{"formula": "diamond-cubic Ge", "sg": "Fd-3m", "case": "vacancy of Ge next to interstitial H, at the measured lattice, charge -2, spin 1/2, about Cs symmetry, nucleus: Ge with 4 Ge at 2.46 to 2.52 Å, 4.47 Å from the atom with the most spin, mean of 2 alike", "xc": "hybrid DFT (HSE06)", "remark": "probably depends on the cell's size; sensitive to the k-mesh; the isotropic part lacks core polarization", "isotropic ⁷³Ge hyperfine constant [MHz]": -5.85, "anisotropic ⁷³Ge hyperfine coupling constant b (A∥ = a + 2b) [MHz]": -0.80}
{"formula": "argutite (GeO₂)", "case": "Ge-site Au (Au(Ge)), charge -1, spin 1, about D2h symmetry, nucleus: Ge with 6 O at 1.81 to 1.92 Å, 3.47 Å from the atom with the most spin, mean of 4 alike", "xc": "r²SCAN on HSE06 geometries", "remark": "the isotropic part lacks core polarization", "isotropic ⁷³Ge hyperfine constant [MHz]": -5.92, "anisotropic ⁷³Ge hyperfine coupling constant b (A∥ = a + 2b) [MHz]": -0.20}